Simulation summary

Task: estimate the DFT-PBEsol result for a neutral Ni-on-Ag antisite in Ni4AgAl5 (P4/mmm) (40-atom cell, from the pure elements).
Answer: E_f -0.6 eV

Task: estimate the DFT-PBEsol result for Cl6 K2 Pu1(110) (C2/m) (film 5.9 angstroms in thickness).
Answer: electron affinity 5.5 eV

Q: What does DFT-PBEsol give for BaScAgS2Se (Cmcm)?
A: The ΔE_f is -1.5 eV atom⁻¹.

Q: What does DFT (LDA) give for Se4 V1 Zr1 (P2/m) (remark: doubtful: it includes the strain energy of another functional's geometry)?
A: The ΔE_f is -0.9 eV atom⁻¹.

Task: estimate the DFT-r2SCAN result for C1 Hf1 Te1 Zr1 (P-3m1).
Answer: a 3.541 Å, c lattice constant 13.18 Å, D_calc 9.495 g/cm^3, average distance from each atom to its closest neighbor 2.497 Å and shortest interatomic distance d_min 2.344 Å

Q: What does r2SCAN+rVV10 give for Ti4Co3Ni (Amm2)?
A: The mean atomic volume is 13 Å^3/atom.

Task: estimate the DFT-HSE06 result for a substitutional O impurity at the N site (site 2 of 4) in ordered Sc0.875Ga0.125N (C2/m) (1 out of 24).
Answer: computed largest eigenvalue gap in the neighborhood of the Fermi level 1.263 eV and computed E_LUMO − E_HOMO 0.000 eV

Task: estimate the DFT (LDA) result for a substitutional N impurity at the As site in chalcopyrite CdSiAs2 (1 out of 16) (remark: doubtful: it includes the strain energy of another functional's geometry).
Answer: energy of substitution -0.4 eV

Q: What does mBJ give for O4 Sc1 Ta1 (P2_1)?
A: The computed band gap E_g is 4.5 eV.

Task: estimate the HLE16 result for the (010) surface of Ga3Al3Sb2PAs3 (Cm) (6.1 Å film).
Answer: electron affinity 5.2 eV

Task: estimate the r2SCAN+SOC result for Ir2 La2 P3 Pt2(100) (I-4m2) (film 6.1 angstroms in thickness).
Answer: work function 4.0 eV

Q: What does DFT-HSE06 give for Al1 N2 Y1(100) (Pna2_1) (film 11.9 angstroms in thickness)?
A: The average distance from each atom to its closest neighbor is 1.928 Å, the z_max − z_min of the slab's atomic positions is 10.48 Å and the shortest interatomic distance d_min is 1.771 Å.